Simulation summary

optB88-vdW//rev-vdW-DF2 run on CH3C* decomposition to CH2C* + H* over Mo/N-terminated β-Mo2N(001) (remark: not checked against measurements) finished: reaction energy (each species adsorbed separately) = -0.14 eV